First-principles data

Q: What does hybrid DFT (HSE06) give for amorphous Sn-Zn oxide (Sn:Zn = 1:2) (remark: a learned potential made the glass; not checked against measurements)?
A: The share of the lowest empty state on Sn is 21 %, the share of the lowest empty state on Zn is 29 % and the share of the lowest empty state on O is 50 %.

Task: estimate the transition-state theory on r2SCAN+rVV10 result for MoCl5 adsorbed on a full inhibitor layer of trimethoxy(phenyl)silane (bound by SiPh(OMe)3 → SiC9H13O3* + ½ H2; 1.3 per nm²) on clean W(110) surface (simulation cell cross-section 1.48 nm²) (remark: not checked against measurements; with estimated vibrations).
Answer: Arrhenius activation energy of molecular desorption (400 °C) 3.72 eV, log10 of the prefactor of molecular desorption in s⁻¹ (400 °C) 18.7, log10 of the rate constant of molecular desorption in s⁻¹ (250 °C) -17.2, log10 of the rate constant of molecular desorption in s⁻¹ (400 °C) -9.2 and log10 of the rate constant of molecular desorption in s⁻¹ (550 °C) -4.1

Q: What does RPBE//rev-vdW-DF2 give for the surface reaction SiCl2I* → SiCl2* + I* on the Ni-terminated δ-Ni2Si(100) surface (axes b < a < c) (remark: a bond is so stretched that an adsorbate may be little more than its pieces)?
A: The activation barrier from the adsorbed reactant is 0.21 eV.

Q: What does r2SCAN-D4//ωB97X-D3(BJ) give for the gas-phase ion-pair formation e⁻ + AlMe3(PMe3) → AlMe3⁻ + PMe3⁺ + e⁻ (remark: not checked against measurements)?
A: The thermochemical threshold energy at 0 K is 8.42 eV.

Task: estimate the r2SCAN on HSE06 geometries result for hydrogen in an interstitial position complexed with carbon in an interstitial position in diamond cubic elemental silicon (Fd-3m) (charge 0, spin 1/2, about C1 symmetry, nucleus: Si with 4 Si at 2.37 to 2.44 Å, 3.34 Å from the atom with the most spin) (remark: the isotropic part lacks core polarization).
Answer: isotropic ²⁹Si hyperfine coupling a -62.3 MHz and axial ²⁹Si hyperfine coupling b (A∥ = a + 2b) 3.11 MHz

Task: estimate the LAK on r2SCAN geometries result for an In atom (bonded to 6 O at 2.09 to 2.43 Å) in amorphous In-Ga-Zn oxide (In:Ga:Zn = 2:2:1) (defect-free, quenched sample 1) (remark: such values missed their lab check, which had only other elements; a learned potential made the glass; the sign means little, as η is near 1).
Answer: quadrupole coupling C_Q of ¹¹⁵In -163 MHz

Task: estimate the rev-vdW-DF2 result for the elementary reaction SiO* → O* + Si* on the Si-terminated (011) surface of IrSi in the b < a < c axis setting (remark: not checked against measurements).
Answer: reaction energy (each species adsorbed separately) 1.36 eV

Task: estimate the transition-state theory on r2SCAN+rVV10 result for the reaction RuCpEt(CO)2 → Ru(C5H5)Et(CO)* + CO (RuCpEt(CO)2 = dicarbonyl(cyclopentadienyl)(ethyl)ruthenium) on amorphous TiO2 with 4.1 OH per nm² (1.46 nm² cell, gas at 10 Pa) (remark: this method missed its lab check on sticking probabilities; one patch of a glass that a learned potential made; with estimated vibrations).
Answer: log10 of the net rate per site in s⁻¹, ignoring competing reactions (150 °C) -16.0, log10 of the net rate per site in s⁻¹, ignoring competing reactions (250 °C) -13.3, log10 of the net rate per site in s⁻¹, ignoring competing reactions (350 °C) -11.4 and log10 of the net rate per site in s⁻¹, ignoring competing reactions (450 °C) -10.0

Q: What does DFT (r2SCAN) give for the recoil ejection of F from the surface of initially bare TiN(100), then modified (N replaced by 3 F: 1.4 per nm²) (primary knock-on atom F in the topmost position, 1 F–Ti bond to the slab, directed along the normal toward vacuum, 0.71 nm² cell, 0 K) (remark: not checked against measurements)?
A: The frozen-atom removal energy (to take neutral F far away with every atom frozen) is 6.11 eV.

Task: estimate the transition-state theory on HSE06-D3(BJ)//r2SCAN+rVV10 result for the reaction SiHCl3(g) → SiCl3* + H* (dissociative adsorption; SiCl3 goes to the Ge atom and H to the Si atom) at the two atoms of one dimer (bare Si and bare Ge) on clean Si(001)-2×1 (2.36 nm² cell) (remark: r2SCAN+rVV10 missed its lab check on barriers).
Answer: log10 of the rate constant of crossing the barrier in s⁻¹ (from the adsorbed state, 800 °C) 9.8 and log10 of the rate constant of crossing the barrier in s⁻¹ (from the adsorbed state, 1000 °C) 10.1

Q: What does DFT (r2SCAN) give for GaAs (F-43m) with Zn on 6.25% of the Ga sites (1.4×10²¹ cm⁻³) (periodic array of neutral dopants, at the undoped r2SCAN lattice, site symmetry -43m) (remark: not checked against measurements)?
A: The mean nearest-neighbor distance of Zn is 2.436 Å, the displacement of Zn from the lattice site is 0.00 Å and the mean nearest-neighbor distance of the replaced atom in the undoped host is 2.454 Å.

Q: What does HISS give for interstitial H in β-Si3N4 (P63/m) (net spin 0 μB at charge +1 and 1 μB at charge 0, in a metastable form at charge +1) (remark: a lower electronic state was found; one charge is never the lowest (negative U); one vibration describes it poorly; such barriers missed their lab check, and real ones can be far lower)?
A: The classical capture barrier from the configuration-coordinate curves (hole capture at charge 0) is 0.14 eV.

Q: What does DFT (LDA) give for HfO2 with the antipolar Pbca structure (lattice-matched to the polar phase's (101) plane under +1% biaxial strain, in its own preferred orientation by energy) (remark: not checked against measurements)?
A: The theoretical band gap is 4.23 eV.

Q: What does PBE0-D3(BJ)//ωB97X-D3(BJ) give for the gas-phase dissociative ionization e⁻ + La(OMe) → La + OCH3⁺ (rearranged) + 2 e⁻ (remark: not checked against measurements; an atom's spin-orbit lowering may be too small)?
A: The thermochemical threshold energy at 0 K is 12.09 eV.

Task: estimate the DFT-PBEsol result for P42/nmc-phase Hf0.5Zr0.5O2 whose cation sites are 3.12% Zn and whose O sites are 1.56% vacant, the vacancies compensating the dopant (on a (001) polar-phase template at +2% epitaxial strain, in its own energetically favored orientation, one Zr16Hf15ZnO63 quasirandom configuration) (remark: not checked against measurements; the tetragonal cell is distorted, and is tetragonal only on average).
Answer: mean optical permittivity 5.18

Task: estimate the r2SCAN+rVV10 result for a short-circuited Nb(110)/ZrO2(001)/Nb(110) capacitor with a polar Pca2_1 film (abrupt single-domain model, 8 cation planes across the film, bcc Nb lattice-matched to the film by strain, cubic fluorite as the polarization reference) (remark: not checked against measurements).
Answer: lower principal strain of the electrode to fit the film (positive if tensile) -3.6 % and higher principal strain of the electrode to fit the film (positive if tensile) -1.8 %